Calculated properties

| Formula | Symmetry | System | Functional | Remark | Result |
|---|---|---|---|---|---|
| indium gallium oxide (amorphous, 1 In per 2 Ga) | - | In atom (neighbours O at 2.08, 2.08, 2.11, 2.12 and 2.24 Å; nearest metal Ga at 2.91 Å; 2.49 Å from the defect) at an O vacancy (charge +2; the missing O was bonded to 2 In and 1 Ga; nearest metals Ga at 2.2 Å, In at 2.5 Å, Ga at 2.5 Å, In at 2.9 Å and In at 3.5 Å) | LAK ΔSCF on r²SCAN geometries | not checked against measurements; a learned potential made the glass; without the cell's charged background, about 0.2 eV higher per unit of positive charge | indium 3d core-level binding energy minus its mean value in the film without defects -0.20 eV |
| gas-phase protolysis Ru(C2H5)Cp(CO)2 + CH3SH → Ru(CH3S)Cp(CO)2 + C2H6 | - | - | transition-state theory with Eckart tunneling on PBE0-D3(BJ)//ωB97X-D3(BJ) | the same calculation in ωB97M-V missed its lab check on rates | log10 k_HPL at 100 °C (k in cm³/molecule/s) -39.5; log10 k_HPL at 200 °C (k in cm³/molecule/s) -34.3; log10 k_HPL at 300 °C (k in cm³/molecule/s) -30.9; log10 k_HPL at 400 °C (k in cm³/molecule/s) -28.4 |
| the reaction Co(tmeda)Cl2(g) + 2/7 O2(g) → Co(s) + 6/7 tmeda(g) + 2/7 HCN(g) + 4/7 CO(g) + 2 HCl(g) | - | tmeda: tetramethylethylenediamine | ωB97M(2) with measured sublimation enthalpies | the same calculation in ωB97M-V missed its lab check | reaction enthalpy at 298 K 1.36 eV |
| amorphous In-Ga-Zn oxide (In:Ga:Zn = 5:1:6) | - | In atom (with a share of the trapped electrons; neighbours O at 2.08, 2.16 and 2.19 Å; H at 2.24 Å; nearest metal Zn at 2.56 Å; 1.97 Å from the defect) at an O vacancy with one H 3.7 Å away (charge -1; as H on metal; the missing O was bonded to 2 In and 2 Zn; the metals nearest to the vacant site are Zn at 1.8 Å, In at 2.0 Å, Zn at 2.3 Å, In at 2.7 Å and In at 3.4 Å) | DFT (r2SCAN) | such values missed their lab check, which had only other elements; a learned potential made the glass; it may ionize in a larger cell; metals trap two of the electrons, and in HSE06 such forms are almost never as stable as charge +1 | ¹¹⁵In nuclear quadrupole coupling constant (C_Q) 253 MHz; EFG tensor asymmetry 0.84 |
| As in place of one Ru atom 4.4 Å below the Ru(10-11) surface | - | - | r²SCAN+rVV10 on rescaled rev-vdW-DF2 geometries | the same calculation in rev-vdW-DF2 missed its lab check on pure metals | substitutional impurity formation energy (μ_As set by gaseous AsH3 minus 3/2 H2, μ_Ru by bulk solid Ru) 0.14 eV |
| short-circuited CoSi2(001)/Hf0.5Zr0.5O2(001)/CoSi2(001) capacitor with a ferroelectric Pca2_1 film and Si-terminated electrodes | - | 8 cation planes thick, ordered alloy, fluorite-type CoSi2 strained to fit the film, abrupt single-domain model, polarization counted from cubic fluorite, with 1/2 O added and 1/2 H added for each outermost cation at its top interface, polarized away from the top interface, at the interface that the polarization points away from | r²SCAN+rVV10 | not checked against measurements; the electrode is strained by up to 5.1%; an electrode reconstructed | areal number density of film H to electrode Si contacts 3.8 per nm²; smallest interatomic separation between film-side H and electrode-side Si 1.54 Å; average H(film)–Si(electrode) bond length 1.54 Å; areal number density of film O to electrode Si contacts 11.4 per nm²; smallest interatomic separation between film-side O and electrode-side Si 1.65 Å; average O(film)–Si(electrode) bond length 1.66 Å |
| reaction Sc(MeCp)3* → Sc(MeCp)2* + (MeCp)* on Al/Sc-terminated Al3Sc(111) precovered with 3.4 C2H5 per nm² | - | slab cell with a surface area of 2.03 nm² | harmonic transition-state theory on RPBE//rev-vdW-DF2 | the barrier may be too high, as the path starts above the reactants' lowest state; only an estimate, as no saddle converged; may be too fast, as any rise to the separated fragments isn't counted | log10 of the probability of reaction per impinging gas molecule at 300 °C, provided the layer does not block it -37.6 |
| Zn and Hf co-doped wurtzite GaN (16.7% and 16.7% of cation sites, respectively) | - | (0001) film, -2% biaxial strain, one Ga32Zn8Hf8N48 SQS, lowest-barrier unconstrained switching path found, 48 f.u. | DFT (r2SCAN) | not checked against measurements | barrier height for polarization switching 98.7 meV per formula unit |
| the reaction Mo(CH2CHCH2)(Cp)* → Mo(Cp)* + CH2CHCH2* on Mo(110) | - | - | harmonic transition-state theory on r²SCAN+rVV10//rev-vdW-DF2 | the same calculation in rev-vdW-DF2 missed its lab check on barriers; an adsorbate's ring lies on the surface, and has nearly left its metal | log10 of the reverse rate coefficient in s⁻¹ per surface site at 300 °C, for unit coverages of the reacting species 5.2 |
| interstitial C near the SiO2/4H-SiC interfaces on both polar faces (model 3) | - | 5.0 Å from the C-face 4H-SiC (000-1) interface (interface 2) into the amorphous SiO2, (1 O + 1 Si) bonded at q = +2, (1 O + 2 Si) bonded at q = -2 | hybrid DFT (HSE06) | one site in one model; includes a wider rearrangement of the stack; this method missed its lab check | effective Hubbard correlation energy U of the defect at charge 0 3.50 eV |
| m-HfO2 | - | interstitial N paired with Ti replacing Hf (N_{i}–Ti_{Hf}), spin magnetic moments of 0 and 1 μB in charge states +1 and 0, respectively, metastable in charge state +1 | DFT (r2SCAN) | one charge is never the lowest (negative U); the host also self-traps holes; such barriers missed their lab check, and real ones can be far lower | ΔEb for hole capture, q = 0 (classical, from potential energy curves along the configuration coordinate) 0.00 eV; nonradiative hole capture barrier in the Marcus approximation, charge state 0 before capture 0.00 eV |
| Si2N2O on a Si(001) substrate | - | Si dangling bond (backed by three Si, a centre of the Pb family) with P in place of the Si near the interface, 0.9 Å on the silicon side of interface no. 1 | hybrid DFT (HSE06) | one site in one model; shallow levels aren't counted | stable charge q for EV ≤ EF ≤ EC of Si 0.00 e |
| Rh(acac)(CO)2(a) → Rh(acac)(CO)(a) + CO(a) over Rh(211) carrying a preadsorbed Al layer of 5.6 per nm² | - | 1.78 nm² cell, acac: acetylacetonate | rev-vdW-DF2 | this method missed its lab check on clean surfaces' barriers | Ea,app (from the gas-phase reactant) -5.31 eV |
| the transition state for diffusion of F into the Si-terminated IrSi(011) surface | - | axes b < a < c, the most weakly bound atom of an adsorbed layer of 5.1 F atoms/nm² (4 per cell), with the others left on the surface, between its most stable site on the surface and that up to 2.15 Å deep | rev-vdW-DF2 | - | lower frequency of the two F modes orthogonal to the reaction coordinate in a rigid host 178 cm^-1; F vibrational frequency (higher of two transverse modes, frozen lattice) 318 cm^-1 |
| gas-phase dissociative electron attachment e⁻ + HfCpBr2 → HfBr2 + Cp⁻ | - | - | CCSD(T)//ωB97X-D3(BJ) | not checked against measurements | reaction threshold energy from thermochemistry at 0 K 2.89 eV |
| H interstitial near the interface of SiO2 on Si(001) at +1.5% biaxial strain | - | 1.2 Å into the amorphous SiO2 from interface 1, bonded to 1 Si at charge +1, bonded to 1 H at charge -1, Fermi level at the VBM of Si, against H2 molecules | DFT (r2SCAN) | one site in one model; its rebonding leaves an atom further out short of a bond; the defect moves or rebonds away from this site; not converged with the cell's size; its depth differs with its charge; not checked against measurements | formation energy of the -1 charge state 1.58 eV |
| gallium zinc oxide (amorphous, 2 Ga per 1 Zn) | - | Ga atom (bonded to 5 O; to 4 O without the defect; 3.39 Å from the defect) at an O vacancy (charge +2; the missing O was bonded to 2 Ga and 1 Zn; nearest metals Zn at 2.2 Å, Ga at 2.9 Å, Ga at 3.4 Å, Ga at 3.4 Å and Zn at 3.4 Å) | DFT (r2SCAN) | not checked against measurements; a learned potential made the glass; includes a lasting rearrangement of the glass; without the cell's charged background, about 0.2 eV higher per unit of positive charge; with the core hole its sign may differ | initial-state Ga 1s core-level binding energy shift relative to the Ga average in the defect-free film 0.32 eV; initial-state gallium 1s core-electron binding energy minus that of the same atom without the defect 0.01 eV |
| O-substituted ZrN(100) (1.2 N per nm² replaced, starting from the bare surface) | - | removal of one surface atom as NO(g), 0.84 nm² slab cell | r²SCAN+rVV10 | not checked against measurements; an upper bound | energy of removal at the most favourable site found, using surface ligands where any are needed 10.41 eV |
| beta-SiC | - | Co replacing C (CoC), charge state +2, 1 unpaired electron, off-center Co, resembling a vacancy-interstitial pair, phonon-carrier scattering neglected, defect concentration 1×10²⁰ cm⁻³ | r²SCAN + T-matrix and Boltzmann transport | this method missed its lab check on dopants that give free carriers; the defect's scattering is probably a little low; leaves out scattering by the defect's spin or reorientation; may not be converged in the phonon mesh; rough, as a distortion around the defect is nearly unstable | kL (T = 200 K) 167 W/m·K; kL (T = 400 K) 117 W/m·K; kL (T = 600 K) 91.7 W/m·K |
| subsurface Si interstitial in Pt(111) | - | 2.1 × 10¹⁴ Si atoms/cm², most stable position down to a depth of 2.15 Å | rev-vdW-DF2 | metastable, as a structure with a displaced host atom lies lower | Si vib. freq. (fixed host, min. of 3 modes) 352 cm^-1; median of the three silicon vibration frequencies in the rigid-lattice approximation 357 cm^-1; wavenumber ν̃ of the highest of three localised silicon vibrations in a static lattice 448 cm^-1 |
| diamond-cubic Ge (Fd-3m) with 3.12% of its atoms replaced by Zn (1.4×10²¹ cm⁻³) | - | neutral dopants in a periodic supercell, undoped r2SCAN lattice parameters, without SOC, CBM taken at L | TASK on r²SCAN geometries | not checked against measurements | impurity potential seen by holes 0.40 eV from EV at a crystal momentum transfer of 0.78 Å⁻¹ (rms matrix element × V_cell) 170 eV Å³ |
| β-Si3N4(0001) (NH2: 6.0 nm⁻², NH: 6.0 nm⁻²) | - | etch step (*N)2(*NH)TiF + HF(g) → (*N)2TiF2···*NH2 (HF adding across the Ti-N back bond (to *NH); Ti in place of the reacting Si atom), A_cell = 1.50 nm² | r²SCAN+rVV10 | this method missed its lab check on barriers | Ea (from the adsorbed state) 0.65 eV; energy of the transition state with respect to the infinitely separated reactants -0.11 eV; reverse activation energy 0.94 eV |
| gas-phase dissociation Fe(acac)3⁺ → Fe(acac)2⁺ + acac | - | acac: acetylacetonato | ωB97M-V//ωB97X-D3(BJ) | not checked against measurements; a ground state's spin is unsure | dissociation energy (T = 0 K) 1.22 eV |
| indium zinc oxide (amorphous, 1 In per 5 Zn) | - | O atom (neighbours Zn at 1.93 Å (which has 4 O), Zn at 1.94 Å (4 O), Zn at 2.01 Å (5 O), Zn at 2.18 Å (5 O)), pristine, quenched model 2, 1 eV broadening, energies calibrated against the measured ZnO peak | r²SCAN with a full core hole | not checked against measurements; a learned potential made the glass | σ_peak (O K-edge absorption, 1st of 3 peaks) 1.08 Mb; O K-edge absorption cross section at the 2nd of 3 peaks 1.02 Mb; σ_peak (O K-edge XAS, peak 3 of 3) 0.47 Mb |
| gas-phase ligand exchange ScCp3 + AlCl3 → ScCp2Cl + AlCpCl2 | - | - | PBE0-D3(BJ)//ωB97X-D3(BJ) | not checked against measurements | enthalpy change from reactants to products at 298 K -53.4 kJ mol⁻¹ |
| zinc-blende Si0.5Ge0.5 | F-43m | Nb replacing Si (NbSi), an ordered alloy, charge -1, spin 1, about Td symmetry, nucleus: Si with 4 Ge at 2.40 Å, 6.79 Å from the atom with the most spin, mean of 12 alike, the higher in isotropic coupling's size of 2 such | hybrid DFT (HSE06) | the isotropic part lacks core polarization | ²⁹Si principal hyperfine coupling constant (smallest in magnitude) 0.55 MHz; ²⁹Si principal hyperfine coupling constant (intermediate in magnitude) 0.58 MHz; ²⁹Si principal hyperfine coupling constant of largest magnitude 0.68 MHz |
| antipolar orthorhombic (Pbca) HfO2 co-doped with 6.25 cat.% Al and 6.25 cat.% Ta | - | epitaxial constraint: polar phase (001), biaxial strain 0%, orientation of lowest energy for this phase, 1 SQS, Hf28Al2Ta2O64 | DFT (r2SCAN) | not checked against measurements | ΔE vs. polar Pca21 film 15.3 meV per formula unit |
| 1T-HfS2 | P-3m1 | K replacing Hf (KHf) | hybrid DFT (HSE06) | - | max. stable charge state q 1 e |
| indium gallium oxide (amorphous, 1 In per 1 Ga) | - | O atom (bonded to 2 In and 1 Ga; 3.10 Å from the defect) at an O vacancy holding two H (charge 0; as two H on metals; the missing O was bonded to 3 Ga; nearest metals Ga at 1.6 Å, Ga at 2.1 Å, Ga at 2.4 Å, In at 3.3 Å and Ga at 3.4 Å) | LAK on r²SCAN geometries | such values missed their lab check; a learned potential made the glass; includes a lasting rearrangement of the glass | C_Q(¹⁷O) 4.78 MHz |
| Al(N(CH3)2)F* on Al-terminated NiAl(100) | - | - | optB88-vdW//rev-vdW-DF2 | the same calculation in rev-vdW-DF2 missed its lab check | formation energy E_f with respect to solid aluminum and gaseous CH4, NH3, HF and H2 -2.15 eV |
| bare Si(111), with adatoms and rest atoms (2×2) | - | C atom (in CH3; bonded to 3 H, and to Si of the surface) of reacted AlMe3 (split into C2H6Al (on Si) and CH3 (on Si)), coverage 0.65 per nm² | HSE06 ΔSCF on r²SCAN+rVV10 geometries | its lab check passed, but had no case like this; the real surface's full reconstruction is left out; other products may be lower | EB(C 1s) (adsorbate-free surface E_vac = 0, calibrated to one experimental line) 288.52 eV |
| MgO | Fm-3m | interstitial H paired with Al replacing Mg (H_{i}–Al_{Mg}), charge +1, spin 1/2, about Cs symmetry, nucleus: Mg with 1 H at 1.84 Å and 6 O at 2.03 to 2.43 Å, 1.84 Å from the atom with the most spin | PBEsol on HSE06 geometries | this charge is never the stable one; the isotropic part lacks core polarization | ²⁵Mg isotropic hyperfine coupling constant -3.15 MHz; ²⁵Mg axial hyperfine parameter b (A∥ = a + 2b) -0.90 MHz |